Calculated properties

formula  method  remark  result
the gas-phase reaction MoO2I2 + SiH4 → MoO2HI + SiH3I  PBE0-D3(BJ)  not checked against measurements  activation enthalpy at 298 K (one step, from separated reactants) 100.2 kJ/mol; activation entropy at 298 K and 1 bar (one step, from separated reactants) -134 J/(mol K)
gas-phase reaction SnH3Br → SnH2 + HBr  PBE0-D3(BJ)  not checked against measurements; the saddle lies below the separated products  activation enthalpy at 298 K (one step) 177.8 kJ/mol; activation entropy at 298 K and 1 bar (one step) 14 J/(mol K)
the gas-phase reaction Sn(tBu)(NMe2)3 → SnH(tBu)(NMe2)2 + MeN=CH2  ωB97M(2)//PBE0-D3(BJ)  not checked against measurements  activation enthalpy at 298 K (one step) 233.5 kJ/mol
the gas-phase reaction AlH2Et → AlH + C2H6  r2SCAN-D4//PBE0-D3(BJ)  not checked against measurements  activation enthalpy at 298 K (one step) 215.1 kJ/mol